Simulation summary

r2SCAN predicts that the (011) surface of La2Cu2Ga (space group Immm) has a surface energy of 0.89 J/m².

r2SCAN gives a (110)-oriented Ba<sub>2</sub>VO<sub>4</sub> surface (space group P2<sub>1</sub>/c) a surface energy of 0.67 J/m².

r2SCAN gives the (131) surface of Hf2TiN (space group C2221) a surface energy of 2.17 J/m².

r²SCAN+rVV10 predicts that the (11-20) surface of WS2 (space group R3m) has a surface energy of 2.26 J/m².

RPBE gives a (111)-oriented Ru<sub>4</sub>ZnP<sub>2</sub> surface (space group Pnma) (remark: perhaps lowered by a distortion) a surface energy of 1.57 J/m².

r²SCAN+rVV10 predicts that a (111)-oriented Hf<sub>3</sub>Si surface (space group P4<sub>2</sub>/n) has a surface energy of 2.39 J/m².

r²SCAN+rVV10 predicts that a (011)-oriented Pb<sub>23</sub>GeO<sub>24</sub> surface (space group Amm2) has a surface energy of 0.48 J/m².

r2SCAN gives a (111)-oriented Zr<sub>3</sub>Si<sub>2</sub> surface (space group P4/mbm) a surface energy of 2.06 J/m².

r2SCAN predicts that the (21-31) surface of SrPd3Zn2 (space group P6/mmm) has a surface energy of 1.24 J/m².

r²SCAN+D4 predicts that a (10-2)-oriented Bi<sub>2</sub>AsS<sub>2</sub> surface (space group P-1) has a surface energy of 0.24 J/m².

PBEsol predicts that a (001)-oriented PrNiSi<sub>2</sub> surface (space group Cmcm) (no spin) has a surface energy of 1.53 J/m².

r2SCAN gives the (11-20) surface plane of VGe<sub>2</sub> (vanadium digermanide) (space group P6<sub>2</sub>22) a surface energy of 1.29 J/m².

r2SCAN predicts that the (010) surface of Hg3TeS2 (space group Cc) has a surface energy of 0.16 J/m².

r2SCAN predicts that the (10-10) surface of alpha-B2O3 (space group P3121) has a surface energy of 0.63 J/m². As measured, B2O3 (phase not stated) has a mean surface energy of 0.096 J/m² (solid).

r2SCAN predicts that a (10-2)-oriented CuGa<sub>8</sub>(BF<sub>4</sub>)<sub>7</sub>F<sub>4</sub> surface (space group P1) (remark: perhaps lowered by a distortion) has a surface energy of 0.13 J/m².

LDA gives the (001) surface of Nb3Te2 (space group I4/mmm) a surface energy of 0.14 J/m².